Tl2NiAs4Se8 (012) [P-1], no spin by r2SCAN+rVV10 => surface energy 0.2 J/m²
iron trigallide (111) [P42/mnm], no spin by DFT-r2SCAN (remark: may be polar) => surface energy 1.4 J/m²
cesium metagermanate (11-1) [C2/m] by DFT-r2SCAN => surface energy 0.2 J/m²
In-Pb-Bi compound InPb2Bi [I4/mmm], (100) surface plane by DFT-r2SCAN => surface energy 0.3 J/m²
cadmium indium tin phosphide CdIn2SnP4 [I-42m], (103) surface plane by r2SCAN+rVV10 => surface energy 0.9 J/m²
yttrium ruthenium sulfide Y4RuS3 [Pm-3m], (100) surface plane by DFT-r2SCAN => surface energy 0.7 J/m²
Hf3C2N (001) [Immm] by DFT-r2SCAN => surface energy 1.8 J/m²
Er-Sc-Zr-Ru compound ErScZr2Ru4 [P4/mmm], (001) surface plane by DFT-r2SCAN => surface energy 2.2 J/m²
silver platinum rhodium oxide AgPtRhO4 [Imma], (110) surface plane by DFT-r2SCAN => surface energy 1.3 J/m²
Zn12GaAl3Sb8Te10 (100) [P1] by r2SCAN+rVV10 (remark: may be polar) => surface energy 0.6 J/m²
Li-Pd-Ga compound LiPd2Ga [I4/mmm], (112) surface plane by DFT-r2SCAN => surface energy 1.1 J/m²
CdInGaSnN4 (230) [Pc] by r2SCAN+rVV10 => surface energy 1.7 J/m²
cesium lutetium gallium oxide Cs2LuGaO4 [Cc], (130) surface plane by DFT-r2SCAN => surface energy 0.7 J/m²
Rb3Ge2Br7 [P21/c], (001) surface by r2SCAN+rVV10 => surface energy 0.2 J/m²
CaBeSi [P63/mmc], (10-10) surface by DFT-r2SCAN => surface energy 1.1 J/m²
lithium strontium germanide LiSr2Ge3 [Fddd], (011) surface plane by r2SCAN+rVV10 => surface energy 0.8 J/m²
molybdenum tetraboride (10-12) [P63/mmc] by DFT-r2SCAN => surface energy 3.3 J/m²
ordered W0.5Mo0.5Se2 (0001) [P-6m2] by r2SCAN+rVV10 => surface energy 0.2 J/m²
La-Ag compound La3Ag [Pm-3m], (110) surface plane by r2SCAN+rVV10 => surface energy 0.7 J/m²
Cs2WO3(SeO3) [Pnma], (112) surface by DFT-r2SCAN (remark: perhaps lowered by a distortion) => surface energy 0.3 J/m²
epsilon-tricopper antimonide (100) by DFT-r2SCAN => surface energy 0.4 J/m²
NaSr2MgRe2O9 (101) [P4/mmm] by DFT-r2SCAN => surface energy 1.0 J/m²
KZnInSbAs (201) [Pnma] by r2SCAN+rVV10 (remark: may be polar) => surface energy 0.6 J/m²
Mg2SnGeP4 (102) [I-4] by DFT-r2SCAN => surface energy 0.8 J/m²